Computed values

hcp elemental cadmium, at 4.5 GPa by PET-OMAD-S (machine-learned potential) (remark: without LO-TO splitting) => highest optical phonon frequency at Γ 137 cm-1
C1 Cr1 Hf1 Zr1 (P-6m2) by DFT (PBEsol) => electronic DOS in a window of about ±0.2 eV centered on the Fermi energy 1.013 states/eV per atom, electron spin polarization in an energy window around EF -24.62 %, maximum local spin moment 0.495 Bohr magnetons